First-principles data

HSE12 gives Pb₅STe₂Se₂ (space group Imm2) (remark: doubtful: it includes the strain energy of another functional's geometry) an energy of mixing from Pb5SSe4 and Pb5STe4 in the Immm structure of 17.34 meV/atom.